First-principles data

| crystal | space group | case | theory | result |
|---|---|---|---|---|
| Ba<sub>2</sub>HfTiSe<sub>6</sub> | Pmm2 | - | PET-MAD-S 1.6 (machine-learned potential) | minimum optical phonon frequency ω<sub>min</sub> at the Γ point (imaginary modes negative) -110.8 1/cm |
| RbCa<sub>4</sub>AsO<sub>3</sub> | P-6m2 | - | PBE | minimum optical phonon frequency ω<sub>min</sub> at the Γ point (imaginary modes negative) -28.87 1/cm; average ε<sub>∞</sub> 4.352; static refractive index n(0) averaged over directions 2.086 |
| Ga<sub>3</sub>Al<sub>3</sub>As<sub>5</sub>Sb | P3m1 | (0001) in-plane biaxial strain of +2% | PET-OMat-S (machine-learned potential) | minimum optical phonon frequency ω<sub>min</sub> at the Γ point (imaginary modes negative) 37.30 1/cm |
| InGa<sub>4</sub>N<sub>5</sub> | I-4 | - | PBEsol | minimum optical phonon frequency ω<sub>min</sub> at the Γ point (imaginary modes negative) 156.0 1/cm |
| In<sub>2</sub>Ga<sub>2</sub>SSe<sub>3</sub> | P3m1 | (0001) in-plane biaxial strain of -2% | PBE+D3(BJ) | minimum optical phonon frequency ω<sub>min</sub> at the Γ point (imaginary modes negative) 19.17 1/cm |
| Tl2OsBr6 | Fm-3m | - | MACE-MPA-0 (machine-learned potential) | minimum optical phonon frequency ω<sub>min</sub> at the Γ point (imaginary modes negative) -37.57 1/cm |
| Ga<sub>2</sub>PAs | P3m1 | in the In<sub>2</sub>PAs lattice | PBEsol | minimum optical phonon frequency ω<sub>min</sub> at the Γ point (imaginary modes negative) 54.70 1/cm |
| MoPt2-type VNi<sub>2</sub> | - | -2% [100] uniaxial strain | r2SCAN | minimum optical phonon frequency ω<sub>min</sub> at the Γ point (imaginary modes negative) 185.5 1/cm |
| AgIn | C2/m | -3.6% biaxial (001) strain at constant perpendicular cell length | r2SCAN | minimum optical phonon frequency ω<sub>min</sub> at the Γ point (imaginary modes negative) 64.23 1/cm |
| SnMoO<sub>4</sub>F<sub>2</sub> | Pmmm | - | PET-OMAD-S (machine-learned potential) | minimum optical phonon frequency ω<sub>min</sub> at the Γ point (imaginary modes negative) -185.8 1/cm |
| zincblende HgSe | F-43m | (001) in-plane biaxial strain of +1.5% | PBE | minimum optical phonon frequency ω<sub>min</sub> at the Γ point (imaginary modes negative) 109.1 1/cm |
| chalcopyrite ZnSnAs<sub>2</sub> | I-42d | P = 3 GPa | PET-OMat-S (machine-learned potential) | minimum optical phonon frequency ω<sub>min</sub> at the Γ point (imaginary modes negative) 51.13 1/cm |